{"formula": "Ac2NiCoO6", "sg": "R-3", "xc": "HSE", "largest atomic moment [μB]": 1.63, "magnetisation [T]": 0.30, "lead of parallel spins over the best other order [meV per magnetic atom]": 7}
{"formula": "orthorhombic NaTi2O4", "sg": "Pmmn, No. 59", "xc": "r2SCAN+U", "remark": "the magnetic order is undecided", "largest atomic moment [μB]": 0.63, "magnetisation [T]": 0.00, "lead of parallel spins over the best other order [meV per magnetic atom]": 0.0}
{"formula": "triclinic FeCrCl4", "sg": "P-1, No. 2", "xc": "r2SCAN+U", "largest atomic moment [μB]": 3.59, "magnetisation [T]": 0.00, "lead of parallel spins over the best other order [meV per magnetic atom]": -9}
{"formula": "trigonal GdAl2C2", "sg": "P-3m1, No. 164", "xc": "r²SCAN", "largest atomic moment [μB]": 7.07, "magnetisation [T]": 1.31, "size of the spin polarisation at Fermi level [%]": 18, "lead of parallel spins over the best other order [meV per magnetic atom]": 1}
{"formula": "triclinic CdCr2O5", "sg": "P-1, No. 2", "xc": "GGA-PBE", "largest atomic moment [μB]": 2.06, "magnetisation [T]": 0.49, "size of the spin polarisation at Fermi level [%]": 100, "lead of parallel spins over the best other order [meV per magnetic atom]": 8}
{"formula": "monoclinic GdCu2MnO6", "sg": "C2/m, No. 12", "xc": "r²SCAN", "largest atomic moment [μB]": 6.84, "magnetisation [T]": 0.68, "size of the spin polarisation at Fermi level [%]": 100, "lead of parallel spins over the best other order [meV per magnetic atom]": 4}
{"formula": "trigonal Hg2Pd3VSe6", "sg": "P-3m1, No. 164", "xc": "r²SCAN", "largest atomic moment [μB]": 1.70, "magnetisation [T]": 0.00, "size of the spin polarisation at Fermi level [%]": 0.0, "lead of parallel spins over the best other order [meV per magnetic atom]": -8}
{"formula": "cubic TiMn", "sg": "Pm-3m, No. 221", "xc": "r²SCAN", "remark": "the magnetic order is undecided", "largest atomic moment [μB]": 2.53, "magnetisation [T]": 0.40, "size of the spin polarisation at Fermi level [%]": 76, "lead of parallel spins over the best other order [meV per magnetic atom]": 0.4}